DFT results

Compound & Space group & Case & Functional & Remark & Result \\
\hline
c-silicon & - & carbon-nitrogen pair (C$_{\mathrm{Si}}$–N$_{\mathrm{i}}$), charge 0, C1 symmetry, local vibrational mode: the 4th highest of 5 & r2SCAN meta-GGA & - & isotope shift of the harmonic wavenumber (¹³C in place of ¹²C at the defect's C) -18.6 cm-1; isotope shift of the harmonic wavenumber (³⁰Si in place of ²⁸Si at a Si 1.98 Å from the defect's C) -2.2 cm-1 \\
4H-silicon carbide & - & magnesium-carbon pair (Mg$_{\mathrm{Si}}$–C$_{\mathrm{i}}$), 4H polytype, charge -2, Cs symmetry, local vibrational mode: the 2nd highest of 3, mainly a stretch of Si-C & r2SCAN meta-GGA & may lie within the host's longitudinal optical band & isotope shift of the harmonic wavenumber (¹³C in place of ¹²C at the defect's C) -8.2 cm-1; isotope shift of the harmonic wavenumber (¹³C in place of ¹²C at a C 1.33 Å from the defect's C) -8.8 cm-1 \\
sapphire (alumina) & - & carbon-hafnium pair (C$_{\mathrm{O}}$–Hf$_{\mathrm{Al}}$), charge +1, C1 symmetry, local vibrational mode: the only one & r2SCAN meta-GGA & its lab check passed, but had no case like this; may lie within the host's longitudinal optical band & isotope shift of the harmonic wavenumber (¹³C in place of ¹²C at the defect's C) -20.9 cm-1 \\
alpha-quartz silica & - & carbon-nitrogen pair (C$_{\mathrm{Si}}$–N$_{\mathrm{O}}$), charge -1, C1 symmetry, local vibrational mode: the 2nd highest of 4, in a phonon gap & r2SCAN meta-GGA & its lab check passed, but had no case like this; the structure may be metastable in r2SCAN & isotope shift of the harmonic wavenumber (¹⁵N in place of ¹⁴N at the defect's N) -5.4 cm-1; isotope shift of the harmonic wavenumber (¹³C in place of ¹²C at the defect's C) -13.8 cm-1; isotope shift of the harmonic wavenumber (³⁰Si in place of ²⁸Si at a Si 1.63 Å from the defect's N) -5.9 cm-1 \\
monoclinic HfO2 & P21/c & Sn on Hf's site next to interstitial N, charge +3, C1 symmetry, local vibrational mode: the highest of 2 & r2SCAN meta-GGA & its lab check passed, but had no case like this; the structure may be metastable in r2SCAN & isotope shift of the harmonic wavenumber (¹⁵N in place of ¹⁴N at the defect's N) -25.0 cm-1 \\
hexagonal gallium nitride & - & boron-fluorine pair (B$_{\mathrm{Ga}}$–F$_{\mathrm{N}}$), charge 0, C3v symmetry, local vibrational mode: the 2nd highest of 5, 2-fold degenerate & r2SCAN meta-GGA & may lie within the host's longitudinal optical band & isotope shift of the harmonic wavenumber (¹⁰B in place of ¹¹B at the defect's B) 21.4 cm-1 \\